First-principles data

Within r²SCAN+rVV10, HCl adsorbed on the fluorinated wurtzite ZnO(10-10) surface with a surface F density of 11.9 nm⁻² (coverage 0.75 per nm², reacted: split into Cl (on Zn) and H (on O), 1 Cl-H bond opened) (remark: not checked against measurements; the surface is metastable, as it has a lower form; other products may be lower) is found to have a reaction energy for chemisorption from the gas, with reaction at the surface (negative = exothermic) of -1.73 eV.
Within transition-state theory on r²SCAN+rVV10, the reaction SiMe2(NMe2)2 → SiMe2(NMe2)* + NMe2* (SiMe2(NMe2)2 = bis(dimethylamino)dimethylsilane) on a-Al2O3 slab with 7.2 surface OH per nm² (1.11 nm² supercell, gas pressure 10 Pa) (remark: this method missed its lab check on sticking probabilities; a product has no bond to the surface, and might desorb; one patch of a glass that a learned potential made; other bonds change too; the product can fall back, so it assumes a further step that takes 1 s; the saddle covers only part of the step; the slab has a lower form; with estimated vibrations) is found to have a base-10 logarithm of the per-site net rate in s⁻¹ at 150 °C, assuming no competing reactions of -9.4, a base-10 logarithm of the per-site net rate in s⁻¹ at 250 °C, assuming no competing reactions of -8.7, a base-10 logarithm of the per-site net rate in s⁻¹ at 350 °C, assuming no competing reactions of -8.1 and a base-10 logarithm of the per-site net rate in s⁻¹ at 450 °C, assuming no competing reactions of -8.6.
Cr on Ge's site in diamond-cubic Ge (Fd-3m) (net spin 2 μB at charge 0 and 3 μB at charge -1) was studied in HISS + one-dimensional multiphonon theory with HSE06 coupling (remark: may be a broken-symmetry spin state; the carrier changes its orbital on the way; from an extrapolated curve; other routes probably dominate; such values missed their lab check badly, and real capture can be far faster), where its electron capture cross section by direct multiphonon emission at 300 K for the defect in charge state 0 equals 2.2e-22 cm².
Within a mean-field microkinetic model on rev-vdW-DF2 (worse than guessing on published processes), thermal ALD of IrAl on Al/Ir-terminated IrAl(110) from Ir(C2H4)2Cp, then Al(C2H5)3 (doses: 10 Pa for 2 s then 100 Pa for 10 s, with 5 s purges) (remark: this model missed its lab check; the model has no sink for the precursor's carbon, so any that stays limits growth; no growth of IrAl, with solid C favoured; that may be false, as this functional puts deposition too far uphill) is found to have a net GPC (Al, 300 °C) of 0.00 atoms/nm², a net GPC (Ir, 300 °C) of 0.00 atoms/nm², a net GPC (Al, 400 °C) of 0.00 atoms/nm² and a net GPC (Ir, 400 °C) of 0.00 atoms/nm².
the dissociation of adsorbed AlF2 into adsorbed AlF and F on W(110) was studied in harmonic transition-state theory on RPBE//rev-vdW-DF2, where its log10(k1/s⁻¹), forward step, T = 200 °C equals 8.0, its log10(k1/s⁻¹), forward step, T = 300 °C equals 8.8, its log10(k1/s⁻¹), forward step, T = 400 °C equals 9.4 and its 300 °C reverse rate constant per site at unit coverages, log10(k/s⁻¹) equals 11.0.
Within transition-state theory on r²SCAN+rVV10, the reaction Et2S2 → C2H5S* + C2H5S* (Et2S2 = diethyl disulfide) on clean TiN(100) surface (1.16 nm² supercell, gas pressure 10 Pa) (remark: this method missed its lab check on sticking probabilities; an upper limit; no saddle was found) is found to have a base-10 logarithm of the per-site net rate in s⁻¹ at 150 °C, assuming no competing reactions of 4.4, a base-10 logarithm of the per-site net rate in s⁻¹ at 250 °C, assuming no competing reactions of 4.3, a base-10 logarithm of the per-site net rate in s⁻¹ at 350 °C, assuming no competing reactions of 4.3 and a base-10 logarithm of the per-site net rate in s⁻¹ at 450 °C, assuming no competing reactions of 4.2.
a free-standing (100) slab of polar orthorhombic (Pca21) HfO2 with 6 cation layers (polar axis along c, 2 HF adsorbed on each surface per 25 Å² cell) was studied in r²SCAN+rVV10 (remark: not checked against measurements; sensitive to the arrangement of H; the k-mesh can miss a band edge), where its E_vac − E_VBM averaged over both surfaces equals 7.70 eV, its χ (mean of both faces) equals 2.67 eV and its theoretical bandgap (counting any surface states) equals 5.0 eV.
Within DFT-HSE06, Sb on In's site beside a vacancy of Se in free-standing monolayer InSe (remark: such sites, shapes and spins missed their lab check) is found to have a net magnetic moment from spin at q = -2 of 0.0 Bohr magnetons, a shortest Sb–In interatomic distance at charge -2 of 2.84 Å and a Sb Bader charge, charge state -2 of -0.17 e.
Within transition-state theory on HSE06-D3(BJ)//r²SCAN+rVV10, the reaction Mo(cht)(CO)3 → Mo(cht)(CO)2* + CO (Mo(cht)(CO)3 = tricarbonyl(cycloheptatriene)molybdenum) at a full inhibitor layer of (dimethylamino)trimethylsilane (bound by SiMe3(NMe2) + H* → SiC3H9* + C2H7N; 2.8 per nm²) on a-SiO2 slab with 4.1 surface OH per nm² (1.45 nm² supercell, gas pressure 10 Pa) (remark: not checked against measurements; a spectator ligand has slipped on or left its metal; from a constrained structure, not a true saddle; one patch of a glass that a learned potential made; the slab has a lower form; with estimated vibrations) is found to have a base-10 logarithm of the per-site net rate in s⁻¹ at 150 °C, assuming no competing reactions of -29.8, a base-10 logarithm of the per-site net rate in s⁻¹ at 250 °C, assuming no competing reactions of -24.4 and a base-10 logarithm of the per-site net rate in s⁻¹ at 350 °C, assuming no competing reactions of -20.6.
Within harmonic transition-state theory on rev-vdW-DF2, the reaction Mo(CH2CHCH2)(Cp)* → Mo(CH2CHCH2)* + (Cp)* on Mo(110) (remark: this method missed its lab check on barriers; close to its periodic image, so may depend on the cell's size; DFT didn't follow the whole path) is found to have a log10(k1/s⁻¹), forward step, T = 200 °C of 3.5, a log10(k1/s⁻¹), forward step, T = 300 °C of 5.1, a log10(k1/s⁻¹), forward step, T = 400 °C of 6.2 and a 300 °C reverse rate constant per site at unit coverages, log10(k/s⁻¹) of 3.6.
Within B3LYP-D4/C-PCM, OH⁻ attack in water that opens the SiF2O(SiH2O)2 ring (a cluster mimicking strained SiO2) at the Si–O bond of SiF2-O (associative pathway, 3 additional explicit waters, etchant concentration 1 mol/L) (remark: this method missed its lab check) is found to have a Gibbs free energy at 25 °C of the upper point relative to the lower point (points taken from the ωB97M-V barrier) of 28.5 kJ mol⁻¹.
The reaction O-H* + MoOF4 → O-MoOF3* + HF on hydroxylated monoclinic ZrO2(-111), with 4.5 bridging OH per nm² (1.33 nm² cell) was studied in r²SCAN+rVV10 (remark: not checked against measurements), where its E(adsorbed products) − E(separated reactants) equals -3.18 eV.
An N atom (in C6H19AlN3; bonded to 2 C and Al; one of 2 alike) of reacted Al(NMe2)3 (turned into C6H19AlN3 (with H from the slab, on Si)) on (2×1)-reconstructed Si(100) surface with each dimer atom capped by one H (adsorption density 0.85 nm⁻²) was studied in r²SCAN on r²SCAN+rVV10 geometries (remark: other products may be lower), where its ground-state partial charge on N from Bader analysis equals -1.49 e, its net Bader charge of the core-ionized nitrogen atom, core-hole charge included equals -1.29 e and its ΔN_Bader of the adsorbate (core-hole state minus ground state, overestimates charge transfer) equals 0.16.
An O atom (neighbours Ga at 1.82 Å (which has 3 O), Zn at 1.91 Å (4 O), Zn at 1.91 Å (4 O); 3.28 Å from the defect) at an O vacancy (charge +1; the missing O was bonded to 1 Ga and 2 Zn; nearest metals Ga at 1.8 Å, Zn at 1.9 Å, Zn at 2.2 Å, Zn at 3.2 Å and Zn at 3.5 Å) in low-density a-InGaZnO4 (ρ = 5.53 g/cm³) was studied in DFT-r2SCAN (remark: not checked against measurements; a learned potential made the glass; this form is never the stable one in HSE06), where its contact hyperfine parameter for O-17 equals -74.0 MHz, its ¹⁷O HFC tensor principal value of least magnitude equals -62.0 MHz, its intermediate-magnitude principal value of the ¹⁷O hyperfine tensor equals -62.0 MHz and its ¹⁷O HFC tensor principal value of greatest magnitude equals -99.0 MHz.
ruthenium segregated at the Cu(111)∥C-terminated 3C-SiC(-1-1-1) coincidence interface (one impurity atom per 0.72 nm², near-coincidence match of 13:9 surface cells, in-plane rotation 13.9°, misfit accommodated by straining SiC -1.4% and -1.4%) was studied in RPBE (remark: not checked against measurements; an idealized interface, with no sites tried inside the SiC), where its solute binding energy at the most stable site relative to a substitutional site in bulk Cu, negative if bound equals -0.19 eV.
Within harmonic transition-state theory on r²SCAN+rVV10//rev-vdW-DF2, loss of the cyclic CH2CH2CHCHCH2CHCHCH ligand from adsorbed Rh(cyclo-CH2CH2CHCHCH2CHCHCH) to the Rh(211) surface, leaving Rh* (remark: the same calculation in rev-vdW-DF2 missed its lab check on barriers; the barrier may be too low, as DFT didn't follow the whole path; DFT didn't follow the whole path; the slab's lower magnetic state isn't used) is found to have a log10(k1/s⁻¹), forward step, T = 200 °C of 3.0, a log10(k1/s⁻¹), forward step, T = 300 °C of 4.8, a log10(k1/s⁻¹), forward step, T = 400 °C of 6.0 and a 300 °C reverse rate constant per site at unit coverages, log10(k/s⁻¹) of 4.7.